With PBEsol+DMFT, we obtain for a (110)-oriented slab of MnCo2Al (about 10 Å thick, with Si for the outermost Al) a max. long-lived d moment (PM state) of 3.668 μB and a maximum equal-time d-shell moment of 3.802 μB.

With PBEsol+DMFT, we obtain for the (110) surface of Hf5Mn4Fe (P4/mmm) (8.8 Å film) a max. long-lived d moment (PM state) of 3.068 μB and a maximum equal-time d-shell moment of 3.326 μB.

With PBEsol+DMFT, we obtain for TiVAs (P4/nmm, no. 129) a max. long-lived d moment (PM state) of 0.145 μB, a maximum equal-time d-shell moment of 1.818 μB and a ratio of the quasiparticle effective mass to the band mass of 1.225.

With PBEsol+DMFT, we obtain for an oxygen atom occupying a carbon lattice site (OC) (site 1 of 4) in ordered Ta0.625Nb0.375C (R-3m, no. 166) (12.5% O) a max. long-lived d moment (PM state) of 0.099 μB and a maximum equal-time d-shell moment of 1.685 μB.

With PBEsol+DMFT, we obtain for a gallium atom occupying a germanium lattice site (GaGe) in Mn2Ge (P63/mmc, no. 194) (1 in 12) a max. long-lived d moment (PM state) of 2.648 μB and a maximum equal-time d-shell moment of 3.028 μB.

Calculations on a neutral boron vacancy (VB) in Zr2Co6B (Fm-3m, no. 225) (36-atom cell) with PBEsol+DMFT yield a max. long-lived d moment (PM state) of 0.381 μB and a maximum equal-time d-shell moment of 1.470 μB.

Calculations on Ti4Ag2Al9Fe (Cm, no. 8) (far pair) with PBEsol+DMFT yield a max. long-lived d moment (PM state) of 2.015 μB and a maximum equal-time d-shell moment of 2.406 μB.

Calculations on a neutral oxygen vacancy (VO) (next to 1 Nb) in Sr2NbO4 (I4/mmm, no. 139) (35-atom cell) with PBEsol+DMFT yield a max. long-lived d moment (PM state) of 1.023 μB and a maximum equal-time d-shell moment of 1.827 μB.